Q: What does HSE06 (CP2K, on a learned potential's structure) give for B migrating along the Si⁰–Si³⁺–O path at the Si(110)/SiO₂ interface (model A, entry 34, Si–Si distance 2.42 Å, Si–O–Si angle 143°) under -1.2% strain?
A: The final-state energy relative to the initial state of the hop is 0.786 eV and the migration barrier is 1.37 eV.

Q: What does PET-MAD (a learned potential) give for the Si⁰–Si³⁺–O migration step for S in structure D of the (110) Si–SiO₂ interface (entry 53 with Si–Si = 2.31 Å and Si–O–Si = 149°)?
A: The final-state energy relative to the initial state of the hop is -0.344 eV and the migration barrier is 0.402 eV.

Q: What does PET-MAD (a learned potential) give for P moving between two O atoms bonded to the same Si⁴⁺ at the Si(111)/SiO₂ interface (model A, around site 36, with Si–O–Si angles of 159° and 132°)?
A: The final-state energy relative to the initial state of the hop is 0.813 eV and the migration barrier is 2.19 eV.